First-principles data

Compound  Symmetry  Functional  me* [m₀]
ordered Ba0.5Sr0.5MoO4  I-4m2  WC  1.16